Simulation summary

According to DFT-PBE, a Cu_Fe center (next to 8 Co and 4 Pt) in Co3 Fe2 Pt3 (P-4m2) (25% Cu) has a density of states within about 0.4 eV of the Fermi energy of 0.956 states/eV per atom, a spin polarization near the Fermi level of -49.67 %, a net μ_spin per cell of 21.34 μB and a max. atomic spin moment ms of 2.936 μB.

According to DFT (r2SCAN), a neutral V_Cu center in Al1 Cu2 In1 O4 (Pnnm) (32-atom cell) has a calculated largest gap near EF of 1.691 eV and a calculated energy gap between occupied and unoccupied states of 0.000 eV.

At the DFT (r2SCAN) level, an Au_Hg center in Hg2 Te3 Zn1 (C2) (1 in 8) (remark: doubtful: it includes the strain energy of another functional's geometry) shows a substitution energy E_sub of 0.63 eV.

At the DFT (LDA) level, the (11-20) surface plane of Al3 Cu1 Ni1 (P3m1) (6.1 Å film) shows a work function Φ of 4.70 eV.

According to DFT (LDA), the (11-20) surface plane of As3 Ga1 In2 (P3m1) (4.3 Å film) has a γ_surf of 0.54 J/m^2.

According to HSE06@PBE, Hf1 O8 Si2 Sn1 (I-4m2) has a calculated largest gap near EF of 4.401 eV and a calculated energy gap between occupied and unoccupied states of 4.401 eV.

At the DFT-PBEsol level, a neutral B_i center in β-V2N (P-31m) (27-atom cell, N-rich) shows an E_form of 1.19 eV.

According to DFT-PBEsol, the (001) surface plane of Co1 Fe1 P1 (Pnma) (9.7 Å film) has a γ_surf of 2.42 J/m^2.